Computed values

[HSE06 on r2SCAN geometries] amorphous InGaZnO4, O atom (neighbours Ga at 1.98 Å (which has 5 O), In at 2.08 Å (4 O), In at 2.16 Å (6 O), In at 2.32 Å (7 O); 4.0 Å from the defect) at an O vacancy (charge +2; the missing O was bonded to 1 In, 2 Ga and 1 Zn; nearest metals Ga at 2.2 Å, Ga at 2.2 Å, In at 2.3 Å, Zn at 2.7 Å and In at 3.3 Å) (remark: such values missed their lab check; a learned potential made the glass; the sign means little, as η is near 1): NQCC C_Q for ¹⁷O = -1.84 MHz, quadrupolar asymmetry = 0.94